DFT results

- N at the coincidence interface of Ir(111) with TiN(001), one solute atom per 1.02 nm², matched at 16:11 surface cells, rotated by 4.3°, TiN strained by 3.6% and 0.3%: r2SCAN (remark: not checked against measurements; an idealized interface, with no sites tried inside the TiN) E<sub>seg</sub>^FS, interstitial solute from bulk Ir to the TiN fracture surface (negative = bound) -1.95 eV
- C at the Ir(111)/TaN(0001) coincidence interface with Ta-terminated WC-type TaN, area per solute 1.02 nm², supercell with 16:13 surface cells, rotation angle 13.9°, in-plane strains in TaN of 2.7% and 2.7%: r2SCAN (remark: not checked against measurements; an idealized interface, with no sites tried inside the TaN; the host has moments that may be an artifact; the conductor would break within itself first) free-surface segregation energy from an interstitial site in bulk Ir (negative if bound), solute on the Ir fracture surface -2.38 eV
- C at the coincidence interface of Ir(111) with bcc Ta(110), one solute atom per 0.77 nm², matched at 6:5 surface cells, rotated by 19.5°, Ta strained by 0.8% and -1.3%: r2SCAN (remark: not checked against measurements; an idealized interface, with no sites tried inside the Ta; the conductor would break within itself first) free-surface segregation energy from an interstitial site in bulk Ir (negative if bound) (solute on the Ta fracture surface) -4.02 eV
- C atom at the coherent Ir/Ru interface with Ir(111) ∥ Ru(0001), solute coverage 1 atom per 0.77 nm², 1:1 coincidence cell, 0° rotation, Ru strained 0.5% and 0.5%: r2SCAN (remark: not checked against measurements; an idealized interface, with no sites tried inside the Ru; the conductor would break within itself first) free-surface segregation energy from an interstitial site in bulk Ir (negative if bound) (solute on the Ru fracture surface) -2.74 eV
- Ir(111)/double-layer graphene coincidence interface containing C, solute coverage of one atom per 0.83 nm², surface unit cells matched 13:16, relative rotation 13.9°, -0.5% and -0.5% strain on graphene: r²SCAN+rVV10 (remark: not checked against measurements; an idealized interface, with no sites tried inside the graphene; may not be fully relaxed) free-surface segregation energy from an interstitial site in bulk Ir (negative if bound) (solute on the graphene fracture surface) 3.92 eV
- hydrogen at the [1-10] tilt Σ11 (113) symmetric coincidence-site-lattice grain boundary in FCC Ir, one impurity atom per 0.86 nm²: r2SCAN (remark: not checked against measurements) solute energy at the most stable free-surface site on either side of the fracture, relative to interstitial solution in bulk Ir (negative = segregates) -1.89 eV